Calculated properties

Task: estimate the r²SCAN result for MoRu3 in P63/mmc.
Answer: bulk modulus 321 GPa

Q: What does r²SCAN give for MnCoB in Pmma?
A: The bulk modulus is 237 GPa.

Q: What does r2SCAN+rVV10 give for Ga2SbAs in Pna21?
A: The bulk modulus is 64 GPa.

Q: What does r2SCAN+U give for Na4Fe2Mo3O14 in No. 160?
A: The bulk modulus is 67 GPa.